{"formula": "Ti6PtSn2", "sg": "P-62m", "case": "Sn-site Cd, 1 in 6", "xc": "PBEsol", "remark": "doubtful", "substitution energy E_sub [eV]": 1.5}